Q: What does r2SCAN+rVV10 give for Ga-substituted Al0.75Sc0.25N in the rocksalt structure (Ga cation-site fraction 25%) (stress-free, one quasi-random Al24Sc12Ga12N48 cell)?
A: The average Bader charge per Al atom is 2.53 e, the average Bader charge per Sc atom is 1.91 e, the average Bader charge per Ga atom is 1.73 e and the average Bader charge per N atom is -2.17 e.

Task: estimate the r2SCAN+rVV10 result for wurtzite-structure Al0.75Sc0.25N with 8.33% of its cation sites occupied by Ga (stress-free, one quasi-random Al32Sc12Ga4N48 cell).
Answer: average Bader charge per Al atom 2.50 e, average Bader charge per Ga atom 1.64 e, average Bader charge per Sc atom 1.89 e and average Bader charge per N atom -2.27 e

Task: estimate the r2SCAN+rVV10 result for layered hexagonal (held flat) AlN with In on 25% of the cation sites, with the dopants confined to every second basal plane (stress-free, Al36In12N48 cell).
Answer: average Bader charge per Al atom 2.51 e, average Bader charge per In atom 1.68 e and average Bader charge per N atom -2.30 e

Q: What does r2SCAN+rVV10 give for wurtzite AlN co-doped with Ca (33.3% of cation sites) and Ta (16.7% of cation sites) (stress-free, one quasi-random Al24Ca16Ta8N48 cell)?
A: The average Bader charge per Al atom is 2.48 e, the average Bader charge per Ta atom is 2.45 e, the average Bader charge per Ca atom is 1.43 e and the average Bader charge per N atom is -2.13 e.

Task: estimate the r2SCAN+rVV10 result for layered hexagonal Al0.75Sc0.25N doped with 8.33 cat% La, held flat (clamped to the wurtzite phase's (0001) plane at +1% biaxial strain, one quasi-random Al32Sc12La4N48 cell).
Answer: average Bader charge per Al atom 2.50 e, average Bader charge per La atom 1.74 e, average Bader charge per Sc atom 1.86 e and average Bader charge per N atom -2.28 e

Task: estimate the r2SCAN+rVV10 result for Al,Ga-codoped t-Hf0.5Zr0.5O2 (P42/nmc) with 6.25% Al and 6.25% Ga on the cation sublattice and 3.12% of O sites vacant for charge compensation (stress-free, one quasi-random Hf14Zr14Al2Ga2O62 cell) (remark: the tetragonal cell is distorted, and is tetragonal only on average).
Answer: average Bader charge per Al atom 2.59 e, average Bader charge per Hf atom 2.73 e, average Bader charge per Zr atom 2.69 e, average Bader charge per Ga atom 1.96 e and average Bader charge per O atom -1.37 e

Task: estimate the r2SCAN+rVV10 result for wurtzite AlN with In on 4.17% of the cation sites and Lu on 4.17% of the cation sites (stress-free, one quasi-random Al44In2Lu2N48 cell).
Answer: average Bader charge per Al atom 2.50 e, average Bader charge per In atom 1.54 e, average Bader charge per Lu atom 1.94 e and average Bader charge per N atom -2.43 e

Q: What does r2SCAN+rVV10 give for zinc blende AlN with Zn on 25% of the cation sites and V on 12.5% of the cation sites (stress-free, one quasi-random Al30Zn12V6N48 cell)?
A: The average Bader charge per Al atom is 2.49 e, the average Bader charge per V atom is 1.97 e, the average Bader charge per Zn atom is 1.10 e and the average Bader charge per N atom is -2.08 e.

Task: estimate the r2SCAN+rVV10 result for zincblende Al0.83Sc0.17N with 8.33% Y cation substitution (stress-free, one quasi-random Al36Sc8Y4N48 cell).
Answer: average Bader charge per Al atom 2.48 e, average Bader charge per Sc atom 1.86 e, average Bader charge per Y atom 1.95 e and average Bader charge per N atom -2.33 e

Q: What does r2SCAN+rVV10 give for wurtzite-structure Al0.75Sc0.25N with 16.7% of its cation sites occupied by La (stress-free, one quasi-random Al28Sc12La8N48 cell)?
A: The average Bader charge per Al atom is 2.48 e, the average Bader charge per La atom is 1.80 e, the average Bader charge per Sc atom is 1.88 e and the average Bader charge per N atom is -2.22 e.

Q: What does r2SCAN+rVV10 give for wurtzite AlN with Mg on 16.7% of the cation sites and Si on 16.7% of the cation sites ((0001) film at +2% biaxial strain, one quasi-random Al32Mg8Si8N48 cell)?
A: The average Bader charge per Al atom is 2.50 e, the average Bader charge per Mg atom is 1.70 e, the average Bader charge per Si atom is 3.13 e and the average Bader charge per N atom is -2.47 e.

Q: What does r2SCAN+rVV10 give for Ga-substituted AlN in the rocksalt structure (Ga cation-site fraction 33.3%) (stress-free, one quasi-random Al32Ga16N48 cell)?
A: The average Bader charge per Al atom is 2.54 e, the average Bader charge per Ga atom is 1.79 e and the average Bader charge per N atom is -2.29 e.